First-principles data

Formula & System & Functional & Remark & Result \\
\hline
gaseous TiF4(OH2) & name: aquatetrafluorotitanium & PBE0-D3(BJ)//ωB97X-D3(BJ) & not checked against measurements & IP_vert 13.26 eV; vertical electron affinity 0.45 eV; adiabatic EA with the anion optimized to a complex of weakly interacting fragments 1.62 eV; anion VDE (anion is a weakly bound complex of fragments) 3.15 eV \\
gaseous HfMe(OMe) & name: methoxo(methyl)hafnium & CCSD(T)//ωB97X-D3(BJ) & not checked against measurements & IP_vert 6.69 eV; IE_ad 6.37 eV; vertical electron affinity 0.16 eV; adiabatic EA 0.27 eV; vertical electron detachment energy of the anion 0.33 eV \\
gaseous Ru(NH3) & name: ammineruthenium & r²SCAN-D4//ωB97X-D3(BJ) & not checked against measurements; a ground state's spin is unsure & IP_vert 5.97 eV; IE_ad 5.80 eV; vertical electron affinity 0.50 eV; adiabatic EA with the anion optimized to a complex of weakly interacting fragments 0.64 eV \\
gaseous ZrFCl3 & name: trichlorofluorozirconium & ωB97M-V//ωB97X-D3(BJ) & - & IP_vert 12.05 eV \\
gaseous Cd(OH) & name: hydroxocadmium & B2GP-PLYP-D3(BJ)//ωB97X-D3(BJ) & not checked against measurements & IP_vert 8.40 eV; IE_ad 8.36 eV; vertical electron affinity 1.62 eV; adiabatic EA 1.76 eV; vertical electron detachment energy of the anion 1.89 eV \\
gaseous SbF5 & name: antimony pentafluoride & r²SCAN-D4//ωB97X-D3(BJ) & not checked against measurements & IP_vert 14.06 eV; IE_ad 13.84 eV; vertical electron affinity 1.67 eV; adiabatic EA 3.28 eV; vertical electron detachment energy of the anion 4.50 eV \\
gaseous AlBr2 & name: aluminium dibromide & ωB97M-V//ωB97X-D3(BJ) & not checked against measurements & IP_vert 8.43 eV; vertical electron affinity 2.01 eV; adiabatic EA 2.58 eV; vertical electron detachment energy of the anion 3.06 eV \\
gaseous GeCl3(OEt) & name: trichloro(ethoxy)germane & ωB97M-V//ωB97X-D3(BJ) & not checked against measurements & IP_vert 10.90 eV; vertical electron affinity 0.06 eV; adiabatic EA 1.62 eV; vertical electron detachment energy of the anion 3.35 eV \\
gaseous HfCl(NH3) & name: amminechlorohafnium & r²SCAN-D4//ωB97X-D3(BJ) & not checked against measurements & IP_vert 5.84 eV; IE_ad 5.75 eV; vertical electron affinity 0.25 eV \\
gaseous NiCl(NH2) & name: amidochloronickel & r²SCAN-D4//ωB97X-D3(BJ) & not checked against measurements & IP_vert 9.50 eV; vertical electron affinity 1.83 eV; adiabatic EA 1.84 eV; vertical electron detachment energy of the anion 1.89 eV \\
gaseous Co(CO)3(NO) & name: tricarbonyl(nitrosyl)cobalt & PBE0-D3(BJ)//ωB97X-D3(BJ) & - & IP_vert 8.47 eV \\
gaseous ZnH(vinyl) & name: hydrido(vinyl)zinc & PBE0-D3(BJ)//ωB97X-D3(BJ) & not checked against measurements & IP_vert 9.79 eV; IE_ad 9.07 eV \\
gaseous ScCl3(CO) & name: carbonyltrichloroscandium & r²SCAN-D4//ωB97X-D3(BJ) & not checked against measurements & IP_vert 10.61 eV; IE_ad 10.39 eV; vertical electron affinity 1.36 eV; adiabatic EA 2.14 eV; vertical electron detachment energy of the anion 2.73 eV \\
gaseous NbOCl2 & name: dichlorooxoniobium & ωB97M-V//ωB97X-D3(BJ) & not checked against measurements & IP_vert 9.09 eV; IE_ad 8.73 eV \\
gaseous BMe2 & name: dimethylboron & B2GP-PLYP-D3(BJ)//ωB97X-D3(BJ) & not checked against measurements & IP_vert 7.27 eV; adiabatic EA -0.04 eV; vertical electron detachment energy of the anion 0.19 eV \\
gaseous SiH2(iBu) & name: dihydrido(isobutyl)silicon & CCSD(T)//ωB97X-D3(BJ) & not checked against measurements & IP_vert 7.91 eV; IE_ad 6.78 eV; vertical electron affinity 0.65 eV; vertical electron detachment energy of the anion 1.75 eV \\
gaseous BMe2(NH2) & name: aminodimethylborane & PBE0-D3(BJ)//ωB97X-D3(BJ) & - & IP_vert 10.33 eV \\
gaseous ClO2 & name: chlorine dioxide & ωB97M-V//ωB97X-D3(BJ) & not checked against measurements; unsure, as CCSD(T) disagrees & IP_vert 10.80 eV \\
gaseous XeF3 & name: xenon trifluoride & r²SCAN-D4//ωB97X-D3(BJ) & not checked against measurements & IP_vert 11.87 eV; IE_ad 10.86 eV; vertical electron affinity 3.38 eV; adiabatic EA 3.99 eV; vertical electron detachment energy of the anion 4.23 eV \\
gaseous Ga(C5Me5)Me & name: methyl(pentamethylcyclopentadienyl)gallium & B2GP-PLYP-D3(BJ)//ωB97X-D3(BJ) & not checked against measurements & IP_vert 5.80 eV; IE_ad 4.81 eV; vertical electron affinity 0.59 eV; electron affinity (adiabatic, anion rearranged) 1.45 eV; vertical electron detachment energy of the rearranged anion 2.17 eV \\
gaseous Co(CO)(NO) & name: carbonyl(nitrosyl)cobalt & B2GP-PLYP-D3(BJ)//ωB97X-D3(BJ) & not a one-electron transition, so may not be a spectrum's first strong band & IP_vert 7.39 eV \\
gaseous TaCl2(NH2) & name: amidodichlorotantalum & B2GP-PLYP-D3(BJ)//ωB97X-D3(BJ) & not checked against measurements; a ground state's spin is unsure & IP_vert 7.37 eV; IE_ad 6.85 eV; vertical electron affinity 0.84 eV; adiabatic EA 0.91 eV; vertical electron detachment energy of the anion 1.13 eV \\
gaseous PFBr2 & name: dibromofluorophosphine & CCSD(T)//ωB97X-D3(BJ) & - & IP_vert 10.32 eV \\
gaseous MoS & name: molybdenum monosulfide & CCSD(T)//ωB97X-D3(BJ) & not checked against measurements & IP_vert 7.31 eV; vertical electron affinity 1.41 eV; adiabatic EA 1.52 eV; vertical electron detachment energy of the anion 1.59 eV \\